hexagonal ZrTiB₄ [#191], (112̄4) surface plane by DFT (r2SCAN) → specific surface energy 3.21 J m⁻²
rhombohedral bismuth telluride [#166], (0001) surface plane by r2SCAN+rVV10 → specific surface energy 0.15 J m⁻²
Lu2BiGa3Mo2O12 [I41/acd], (100) surface by r2SCAN+U (remark: may be polar) → specific surface energy 1.48 J m⁻²
Tl3ReO6 [P-1], (100) surface by DFT (r2SCAN) → specific surface energy 0.14 J m⁻²
rhombohedral Zr₆N₇ [#148], (022̄1) surface plane by DFT (r2SCAN) → specific surface energy 1.59 J m⁻²
hexagonal MnCo₆As₄ [#187], (112̄1) surface plane by DFT (r2SCAN) → specific surface energy 1.34 J m⁻²
orthorhombic actinium oxide (Ac₂O₃) [#63], (1 1 3) surface plane by DFT (r2SCAN) → specific surface energy 0.79 J m⁻²
Y4Ni3ZrO14 [R-3m], (11-20) surface, no spin by r2SCAN+U → specific surface energy 1.95 J m⁻²
monoclinic SrSc₃Te₆ [#12], (0 2 1) surface plane by DFT (PBEsol) → specific surface energy 0.41 J m⁻²
orthorhombic Mg₂SnSe₄ [#62], (1 2 1) surface plane by r2SCAN+rVV10 → specific surface energy 0.52 J m⁻²
TlGaTe2 [I4/mcm], (301) surface by DFT (r2SCAN) → specific surface energy 0.23 J m⁻²
LiThSb2 [I4/mmm], (103) surface by r2SCAN+rVV10 → specific surface energy 0.86 J m⁻²
monoclinic Na₂BiSbSe₄ [#11], (1 0 0) surface plane by DFT (r2SCAN) (remark: perhaps lowered by a distortion) → specific surface energy 0.29 J m⁻²
orthorhombic arsenic oxychloride (AsOCl) [#19], (3 0 1) surface plane by r2SCAN+rVV10 → specific surface energy 0.16 J m⁻²
orthorhombic NaTlS [#62], (0 0 1) surface plane by DFT (PBEsol) → specific surface energy 0.21 J m⁻²
rhombohedral Bi₃V₃O₁₁ [#148], (011̄2) surface plane by DFT (r2SCAN) (remark: may be polar) → specific surface energy 0.62 J m⁻²